[r²SCAN] interfacial C in the Mo(110)/SiO2(0001) coincidence interface (crystalline SiO2, α-quartz structure, O-terminated), 1 solute per 1.19 nm², 17:6 surface unit cell match, twist angle 4.7°, SiO2 strain -0.9% and -4.3% (remark: this method missed its lab check; an idealized interface, with no sites tried inside the SiO2; the partner has distorted; the conductor would break within itself first; the fracture surfaces are metastable; the bare oxygen-rich face may have a lower form): ΔW_sep per solute atom (Rice-Wang), solute on the Mo fracture surface, negative for embrittlement = -0.36 eV
[LAK on r²SCAN geometries] rutile GeO2 (P42/mnm) doped with Sn on 2.08% of the Ge sites (7.5×10²⁰ cm⁻³), regularly spaced neutral dopants, constrained to the pristine r2SCAN cell, no SO coupling (remark: not checked against measurements): folding-corrected conduction band slope dE/dk relative to the undoped band's, at the energy one electron per dopant would fill up to = 1, unfolded conduction-band spectral weight at the Fermi level expected for one electron per dopant = 99 %, Sn character of the CB (at EF for 1 e⁻ per dopant) = 0.9 %, contribution of the replaced host atom to the conduction band before doping, at the Fermi level for one electron per dopant = 1.2 %
[r²SCAN] magnesium monoxide, Pd_Mg defect, charge +2, atom: O with 1 Pd at 2.03 Å and 5 Mg at 2.14 to 2.25 Å, 2.0 Å from the defect: O Bader charge q (ground state) = -1.37 e, Δq_Bader(O) relative to the pristine bulk = 0.30 e
[PBEsol on HSE06 geometries] α-Al2O3 (R-3c), Ga on Al's site next to interstitial Cu, charge +2, spin 1/2, about C1 symmetry, nucleus: Ga with 6 O at 1.86 to 2.17 Å, part of the defect, 3.76 Å from the atom with the most spin (remark: the isotropic part lacks core polarization): isotropic hf interaction constant a of ⁶⁹Ga = 11.0 MHz, dipolar hyperfine coupling T(⁶⁹Ga) (A∥ = A_iso + 2T) = 1.75 MHz
[HSE06 ΔSCF on r²SCAN+rVV10 geometries] clean In0.5Ga0.5As(110) surface, C atom (bonded to H and 2 C) of intact adsorbed hexafluoroacetylacetone (enol), surface coverage 0.69 nm⁻² (remark: not checked against measurements; the alloy is an ordered stand-in): C 1s binding energy shift vs. C bound to H and 2 C in gaseous hexafluoroacetylacetone = -2.63 eV
[PBEsol + Kubo-Greenwood] NiAl (Pm-3m), randomly placed Ta atoms on Al sites, 2.8 per 100 lattice sites, or 6% of the Al sites, begun with parallel moments, atoms at rest, averaged over directions, two spin channels in parallel: residual electrical resistivity = 30.7 μΩ·cm, ρ_res/c (c = defect concentration) = 11 μΩ cm per % of sites
[rev-vdW-DF2] bare Ga2O3(010) in its β phase, ordered monolayer of the phosphonic acid C8H19O3P (R-PO(OH)2 → RPO3H* + H*, R = octyl, H* on a surface anion), molecular coverage 2.91 nm⁻², 2 per periodic cell (remark: this kind of calculation missed its lab check; such changes were mostly too negative; protons moved, so the layer isn't quite the equation's product; includes a rearrangement of the surface): vacuum level shift ΔE_vac on coating, excluding band bending = -1.08 eV
[r²SCAN+rVV10] a shorted capacitor of wurtzite Al0.67Sc0.33N (0001) between Pt(111) electrodes, 8 cation planes thick, ordered alloy with zigzag chains of the rarer cation, fcc Pt strained to fit the film, abrupt single-domain model, with Sc in place of all the outermost cations at its top interface, polarized toward the top interface (remark: not checked against measurements): polarisation along the film normal at mid-thickness as a proportion of its bulk value = 105 %
[rev-vdW-DF2] NiCp(NO) adsorbed on Ni/Si-terminated NiSi(111) precovered with 5.2 Cl per nm², slab cell with a surface area of 1.16 nm² (remark: the layer rearranges into a higher form than its reference, and a lower one may exist; the search may have missed a lower arrangement of the layer): Bader charge on the adsorbate (net) = -1.80 e, change in surface work function after adsorption = -0.65 eV, harmonic ν_max of the adsorbate = 3184 cm⁻¹
[r²SCAN] W solute diffusion along the fcc-Rh Σ7 (321)/[-111] symmetric tilt GB (remark: this method missed its lab check): activation energy Q for diffusion parallel to [-111], incl. any defect formation = 2.11 eV, activation energy Q for diffusion parallel to [1-45], incl. any defect formation = 2.11 eV, activation energy in the easiest direction minus the bulk value = -2.06 eV, difference between grain-boundary and bulk activation energies plus segregation energy (lowest-barrier direction) = -2.09 eV
[RPBE] adsorbed cobalt cluster of 5 atoms on clean RuAl(110), putative global minimum, unreacted with the surface (remark: the same calculation in r2SCAN+rVV10 missed its lab check): binding energy per atom relative to isolated adatoms (positive = bound) = 0.31 eV, formation energy per atom with respect to bulk metal = 0.60 eV, E_bind per atom, free-atom reference (positive = stable) = 3.76 eV, splitting energy into 3-atom + 2-atom adsorbed clusters = 1.07 eV
[r²SCAN+rVV10] zinc-blende-phase Al0.75Sc0.25N alloyed with As on 4.17% of the anion sublattice, fully relaxed Al36Sc12N46As2 supercell, one special quasi-random structure (remark: not checked against measurements): energy relative to the wurtzite phase = 106.8 meV per formula unit
[r²SCAN] gallium mononitride, Fe_Ga-N_i pair, most stable configuration of each charge state (remark: not checked against measurements): transition level ε(+1/0) measured from the VBM = 1.02 eV, pressure dependence of the (+1/0) level above EV, d(ET − EV)/dP = -6 meV/GPa, pressure derivative of the (+1/0) level depth below the conduction-band minimum = 41 meV/GPa
[r²SCAN] metal-insulator-metal stack (monoclinic HfO2(001), Ti3AlC(001) electrodes), O atom (bonded to 1 Al at 1.90 Å and 2 Hf at 2.00 to 2.12 Å; 2.7 Å from the defect's centre; 1.9 Å into the monoclinic HfO2(001) from the electrode's outer plane) at a Ti vacancy (in the electrode's outer plane) in a stack (remark: one small model of the interface; atoms move off their sites; the stack's own moments are left out): q_Bader(O) in the ground state = -1.53 e, number of electrons gained by the core-ionized atom in bands within ~1 eV of EF = 0.00
[PBEsol ΔSCF on HSE06 geometries] amorphous HfO2 film on amorphous InGaZnO4, O atom (bonded to 1 H at 0.97 Å, 1 Zn at 2.01 Å and 1 In at 2.10 Å; bonded to the added H; 6.7 Å into the amorphous InGaZnO4 from the interface) at interstitial H (charge +1; 6.8 Å into the amorphous InGaZnO4 from the interface) in a stack (remark: atoms' shifts narrowly missed their lab check; one small model of the interface): O 1s CLS vs. the same atom with the defect absent = 1.65 eV, O 1s chemical shift due to initial-state effects, relative to the same atom in the defect-free system = 0.95 eV, final-state term of ΔEB(O 1s) relative to the same atom in the defect-free model = 0.70 eV
[harmonic transition-state theory on optB88-vdW//rev-vdW-DF2] reaction CH3OH* → CH3* + OH* on Ir(211) precovered with 1.6 (MeCp) per nm², slab cell with a surface area of 1.82 nm² (remark: the same calculation in rev-vdW-DF2 missed its lab check on clean surfaces' barriers; a lower path, on which other bonds change too, may exist): lg(k_fwd/s⁻¹) at 200 °C = -1.9, lg(k_fwd/s⁻¹) at 300 °C = 0.6, lg(k_fwd/s⁻¹) at 400 °C = 2.5, log10 of the reverse rate coefficient in s⁻¹ per surface site at 300 °C, for unit coverages of the reacting species = -9.4, log10 γ (reaction probability per gas-phase collision with the surface, no blocking by the layer, 300 °C) = -8.9